Simulation summary

Task: estimate the DD-PBE0 on HSE06 geometries result for O on As's site next to Si on Ga's site in zinc-blende GaAs in F-43m (charge -1, spin 1/2, about Cs symmetry, nucleus: As with 4 Ga at 2.43 to 2.53 Å, 2.53 Å from the atom with the most spin, mean of 2 alike) (remark: this charge is never the stable one; the isotropic part lacks core polarization).
Answer: ⁷⁵As isotropic hyperfine coupling constant a_iso 108 MHz and ⁷⁵As anisotropic hyperfine constant b (A∥ = a + 2b) 10.1 MHz

Q: What does HSE06 on r²SCAN geometries give for a Zn atom (bonded to 4 O; to 5 O without the defect; 3.67 Å from the defect) at interstitial H (charge -1; as H on metal; nearest metals Zn at 1.6 Å, Zn at 1.6 Å, Zn at 2.6 Å, Zn at 2.7 Å and Zn at 2.9 Å) in amorphous indium zinc oxide with an atomic In:Zn ratio of 1:5 (remark: such values missed their lab check; a learned potential made the glass; the structure isn't a minimum in HSE06; usually not the lowest form at this charge; includes a lasting rearrangement of the glass)?
A: The ⁶⁷Zn quadrupole coupling C_Q (eQV_zz/h) is -7.4 MHz.

Q: What does HSE06 ΔSCF on r²SCAN+rVV10 geometries give for an N atom (in C6H17HfN2O; bonded to 2 C and Hf, and to Ga of the surface) of the adsorbed product of the step O-Hf(NEtMe)3* + H2O → O-Hf(NEtMe)2(OH)* + HNEtMe (earlier: Hf(NEtMe)4 binds at O-H and loses NEtMe as HNEtMe) on non-crystalline InGaZnO4 carrying 6.9 OH per nm² of surface (coverage 0.86 per nm²) (remark: its lab check passed, but had no case like this; one small patch, and a learned potential made the glass; the surface is metastable, as it has a lower form; the product may have lower forms)?
A: The EB(N 1s) (adsorbate-free surface E_vac = 0, calibrated to one experimental line) is 402.99 eV.

Q: What does HSE06 on r²SCAN geometries give for an In atom (with a share of the trapped electrons; neighbours O at 2.15, 2.18, 2.22 and 2.24 Å; nearest metal Zn at 2.84 Å; 1.71 Å from the defect) at an O vacancy (charge 0; the missing O was bonded to 1 In, 1 Ga and 2 Zn; nearest metals Zn at 1.7 Å, In at 1.7 Å, Zn at 1.8 Å, Ga at 2.4 Å and Ga at 3.6 Å) in a-InGaZnO (In:Ga:Zn = 1:4:1) (remark: such values missed their lab check, which had only other elements; a learned potential made the glass)?
A: The QCC C_Q for In-115 is 160 MHz and the electric-field-gradient (EFG) asymmetry η is 0.49.

Q: What does binary-encounter-Bethe (BEB) theory on G0W0 levels//ωB97X-D3(BJ) give for gaseous Co(CO)2(NO)(N2) (name: dicarbonyl(dinitrogen)(nitrosyl)cobalt) (remark: not checked against measurements; spin-contaminated)?
A: The k_ion (Maxwellian electrons, kBT = 2 eV) is 4.7e-16 m³/s, the k_ion (Maxwellian electrons, kBT = 3 eV) is 3e-15 m³/s, the k_ion (Maxwellian electrons, kBT = 5 eV) is 1.7e-14 m³/s and the k_ion (Maxwellian electrons, kBT = 10 eV) is 9.1e-14 m³/s.

Task: estimate the DD-r²SCAN + one-dimensional multiphonon theory with HSE06 coupling result for C-site Cl next to a Si monovacancy (Cl_C–V_Si) in 4H-silicon carbide (on the hexagonal site of C and the quasi-cubic site of Si, net spin 1 μB at charge 0 and 0 μB at charge -1) (remark: from an extrapolated curve; other routes probably dominate; such values missed their lab check badly, and real capture can be far faster).
Answer: hole-capture cross section of the -1 charge state at room temperature, direct multiphonon process 2.7e-23 cm²

Q: What does HSE06-D3(BJ)//r²SCAN+rVV10 give for the etch step Cl2(g) → 2 Cl (together on the site's own Si), with the surface's Ge-Si (the named bond) and Si-Cl parted, and Ge-Cl formed (the first reaction of Cl2 near the Si-Ge back bond of (*Ge)(*Si)SiCl2; once the site has reacted with 1 Cl2) on 2×1-reconstructed Si0.5Ge0.5(100) surface, one Cl per dimer atom (1.22 nm² cell) (remark: r2SCAN+rVV10 missed its lab check on barriers; a higher saddle may lie on the way; another bond may react more easily; includes the strain of a crowded layer; one random arrangement of the alloy)?
A: The activation barrier relative to the adsorbed state is 0.90 eV, the transition-state energy relative to the separated reactants is 0.68 eV, the reverse activation energy is 2.84 eV and the overall activation energy, taken as the largest climb from any state to a later one is 0.90 eV.

Q: What does r²SCAN+rVV10 give for O at an interstitial site (O_i) in rock-salt lead selenide?
A: The QTAIM charge of the O atom with the defect in the 0 charge state is -1.10 e and the QTAIM charge of the O atom with the defect in the -2 charge state is -1.23 e.

Task: estimate the HISS result for Hf-site Ti next to N at an interstitial site (Ti_Hf–N_i) in baddeleyite-type hafnium oxide (net spin 0 μB at charge +1 and 1 μB at charge 0, in a metastable form at charge +1) (remark: a lower electronic state was found; one charge is never the lowest (negative U); the host also self-traps holes; such values missed their lab check).
Answer: Eem^vert (h⁺ capture, initial q = 0) 0.72 eV and vertical optical transition energy for hole ionization at q = +1 3.54 eV

Task: estimate the rev-vdW-DF2//r²SCAN+rVV10 result for the reaction Cl* + SiH3* → SiH3Cl (ligand's removal by a reducing agent's fragment; following SiH3Cl → SiH3* + Cl*; the grafted Si is bonded to three W of the surface) on bare W(110) (1.13 nm² cell) (remark: not checked against measurements).
Answer: reaction energy including product desorption 3.55 eV

Q: What does HSE06//r²SCAN+rVV10 give for an isolated C adatom on a 1T-HfS2 monolayer (remark: the same calculation in r2SCAN+rVV10 missed its lab check on barriers; the adatom is metastable, as it's lower once it enters or rearranges the surface; it may sink or react before it hops; assumes that the spin changes freely along the path)?
A: The lowest hopping diffusion barrier is 1.951 eV.

Q: What does rev-vdW-DF2 give for CH3CH2I* → C2H5* + I* on Ir(111) at an hfac precoverage of 1.9 nm⁻² (1.61 nm² cell, hfac: hexafluoroacetylacetonate) (remark: this method missed its lab check on clean surfaces' barriers; the clean surface's cell may differ in width; further bonds break past the saddle)?
A: The TS energy shift, covered minus clean surface, gas-referenced is 0.04 eV.